Calculated properties

DFT-HSE06 run on MnScAlS2Se2 (P1) (remark: doubtful: the cell and its end members may not have kept one structure) finished: energy of mixing from MnSc2S2Se2 and MnAl2S2Se2 in the P1 structure = 1.455 meV/atom